Simulation summary

r2SCAN+rVV10 run on wurtzite AlN with O on 6.25% of the anion sites and compensating vacancies on 2.08% of the cation sites, (0001) film at -1% biaxial strain, Al47N45O3 cell finished: mean Born effective charge of Al (perpendicular to c) = 2.53 e, mean Born effective charge of Al (along c) = 2.67 e, mean Born effective charge of N (perpendicular to c) = -2.51 e, mean Born effective charge of N (along c) = -2.62 e, mean Born effective charge of O (perpendicular to c) = -1.98 e, mean Born effective charge of O (along c) = -2.53 e
r2SCAN+rVV10 run on wurtzite AlN:O with 12.5% anion-site substitution and 4.17% of cation sites vacant for charge compensation, stress-free, Al46N42O6 cell finished: mean Born effective charge of Al (perpendicular to c) = 2.53 e, mean Born effective charge of Al (along c) = 2.68 e, mean Born effective charge of N (perpendicular to c) = -2.48 e, mean Born effective charge of N (along c) = -2.60 e, mean Born effective charge of O (perpendicular to c) = -2.01 e, mean Born effective charge of O (along c) = -2.29 e